Computed values

## rutile GeO2 (P42/mnm) with W at 6.25% of the Ge positions and a dopant density of 2.2 × 10²¹ /cm³, neutral dopant superlattice, lattice fixed at the undoped r2SCAN value, D2h site, without SOC
TASK on r²SCAN geometries results
remark: not checked against measurements; another form is close in energy, and other methods may prefer it
mean position of the minority-spin W d resonance in the conduction band with respect to the valence band top: 5.43 eV
lowest energy of the minority-spin W d-like level lying in the conduction band, measured from the valence-band maximum: 4.95 eV
E_top(W d, minority spin, in CB) − E_VBM: 5.90 eV
occupancy of the minority-spin W d level in the conduction band: 0.0 %
share on W of the minority-spin W d level in the conduction band: 66 %